DFT results

Q: What does HISS give for Sc2ZnZr (110) (P4/mmm, no. 123) (9.0 Å film)?
A: The calculated energy band gap is 0.00 eV.

Q: What does r2SCAN+D3(BJ) give for the (010) surface of BiSeI (Pnma) (8.5 Å film)?
A: The calculated energy band gap is 2.21 eV.
Measurements on bulk BiSeI (Pnma) find an optical gap of 1.3 eV (light polarised E parallel to c).

Task: estimate the mTASK result for Br2CsIn (001) (C2/c, no. 15) (10.0 Å film).
Answer: calculated energy band gap 4.23 eV

Task: estimate the HSE06 result for Al5Ni4Rh (110) (P4/mmm, no. 123) (4.1 Å film).
Answer: calculated energy band gap 0.00 eV

Task: estimate the PBEsol result for Sn3Se4 (R-3m).
Answer: calculated energy band gap 0.00 eV

Q: What does rVV10 give for a free-standing 2D crystal of Sb3Se8V (R-3m, no. 166) (1 layer)?
A: The calculated energy band gap is 0.00 eV.

Q: What does HSE06 give for Mo13Nb3 (Pm-3m, no. 221)?
A: The calculated energy band gap is 0.00 eV.

Q: What does r2SCAN+rVV10 give for CrV (Fd-3m, no. 227)?
A: The calculated energy band gap is 0.00 eV.

Task: estimate the LDA result for AgCd2GaSe4 (100) (I-42m, no. 121) (9.0 Å film).
Answer: calculated energy band gap 0.80 eV
Experimentally, bulk AgCd2GaSe4 (phase not stated) has a band gap of 1.7 eV (293 K, approximate value).

Task: estimate the evGW0@r2SCAN result for a free-standing 2D crystal of Cd2H2O3 (P-3m1, no. 164) (1 layer).
Answer: calculated energy band gap 3.27 eV

Task: estimate the HISS+SOC result for ScInSe2 (R3m).
Answer: calculated energy band gap 0.68 eV

Q: What does SCAN+rVV10 give for Al2NY6 (111) (Fm-3m, no. 225) (21.9 Å film)?
A: The calculated energy band gap is 0.00 eV.

Q: What does r2SCAN+SOC give for the (10-11) surface of Mg2LaAs2 (P-3m1) (10.0 Å film)?
A: The calculated energy band gap is 0.00 eV.

Q: What does r2SCAN give for a film with its surfaces parallel to the (110) planes of IrScYZn (about 10 Å thick, with Lu for the outermost Sc)?
A: The calculated energy band gap is 0.00 eV.

Task: estimate the PBEsol result for Co8NiPd2 (C2/m, no. 12).
Answer: calculated energy band gap 0.00 eV

Q: What does HISS give for AgAuScY (F-43m, no. 216)?
A: The calculated energy band gap is 0.00 eV.